Calculated properties

Cu4HgS3 in Amm2 | HSEsol | E_form -0.2 eV/atom
MoSbO4 in P-421m | r2SCAN+U | shear modulus G 91 GPa | elastic modulus (E) 238 GPa